DFT results

[MACE-MPA-0 (machine-learned potential)] CoFe3 [P4/mmm], biaxially strained by -0.75% in the (001) plane: strain energy Es = 1.263 meV atom⁻¹, mean biaxial stress (tension positive) = -2.271 GPa
[PET-OMat-S+D3(BJ) (machine-learned potential)] trigonal Te [P3_121], biaxially strained by -1.6% in the (0001) plane: strain energy Es = 0.400 meV atom⁻¹, mean biaxial stress (tension positive) = -0.134 GPa
[rigid-ion Morse (force field)] ordered Mg0.2Zn0.8O [I-4m2], biaxially strained by +1% in the (110) plane: strain energy Es = 0.520 meV atom⁻¹, mean biaxial stress (tension positive) = 0.694 GPa
[GFN1-xTB (tight binding)] ordered Si0.125Ge0.875 [Amm2], uniaxial strain ∥ [010]: +2%, transverse dimensions constant: strain energy Es = 3.156 meV atom⁻¹, uniaxial stress (tension positive) = 2.074 GPa